First-principles data

1. SiC2N4 (Pn-3m), Li substituting for C, 1 in 16: DFT (LDA) (remark: doubtful: it includes the strain energy of another functional's geometry) energy of substitution 4.00 eV
2. monoclinic NbS4V (C2/m): PBEsol+DMFT largest long-lived d-shell local moment in the paramagnetic state 0.715 Bohr magnetons, largest instantaneous d-shell magnetic moment 1.883 Bohr magnetons, quasiparticle mass enhancement factor m*/mb 1.533
3. CaCo4As2 (P42/mnm), (001) surface, 9.0 Å film: HISS electron work function 4.13 eV
4. cubic AuTiZn2(110) (F-43m), 4.4 Å thick: BEEF-vdW electron work function 4.52 eV
5. Heusler AlCu2Ti, niobium dopant on a copper site, 1/16 substitution: DFT-PBEsol energy of substitution 1.30 eV
6. rutile IrO2, strontium dopant on an iridium site, 1/8 substitution: DFT-HSE06 energy of substitution -0.54 eV
7. Cd3Se2Te (I-4m2), neutral Te-on-Se antisite, 30-atom cell, from the pure elements: DFT-HSE06 E_f 0.36 eV
8. rhombohedral AgMgSrZn (R3m), neutral silver on the magnesium site, 32-atom supercell, referenced to the pure elements: DFT-r2SCAN E_f 0.11 eV
9. In4Se3S (P-3m1), neutral Se vacancy (site 1 of 3), 48-atom cell: HSE06+D3(BJ) calculated widest band gap in the vicinity of the Fermi level 1.121 eV, calculated E_gap (HOMO-LUMO) 1.121 eV
10. orthorhombic BiCa2F2SbSe4 (Imma): rev-vdW-DF2 alloy formation enthalpy from the P4/nmm parent compounds CaBiSe2F and CaSbSe2F 3.051 meV per atom
11. tetragonal Cd3S4Sn (P4/mmm), neutral sulfur vacancy (next to 5 Cd and 1 Sn), 32-atom supercell, referenced to the pure elements: DFT-PBEsol E_f 2.38 eV
12. hexagonal Rh6Si4Y (P-6m2): OFR2 D(E) averaged from about 0.4 eV below to about 0.4 eV above EF 0.375 states/eV per atom
13. trigonal Al3As3GaP (P3m1), neutral aluminum vacancy (next to 4 As), simulation box of 32 atoms: r²SCAN+D4 (remark: doubtful: the moment doesn't fit the electron count, so bands are partly filled on this k-mesh) net magnetic moment of the simulation cell (spin only) 1.111 Bohr magnetons, largest atomic spin magnetic moment 0.267 Bohr magnetons
14. Y2ScInN4 (C2/m), neutral Y vacancy (site 1 of 2), 32-atom cell: DFT-PBEsol (remark: doubtful: the moment doesn't fit the electron count, so bands are partly filled on this k-mesh) net magnetic moment of the simulation cell (spin only) 2.221 Bohr magnetons, largest atomic spin magnetic moment 0.260 Bohr magnetons
15. tetragonal Al4InSr2Zn3 (P-4m2), neutral aluminum vacancy (site 3 of 3), 30-atom supercell, referenced to the pure elements: DFT-PBEsol E_f 0.73 eV
16. monoclinic FeSc2SiSn (C2/m): DFT-PBEsol D(E) averaged from about 0.4 eV below to about 0.4 eV above EF 0.681 states/eV per atom